formula & symmetry & case & theory & m$_{e}$* [m_e] \\
\hline
Cd6 S1 Se1 Te4 & P3 & [1-100] axis strained uniaxially by +1.2% & r²SCAN & 0.10 \\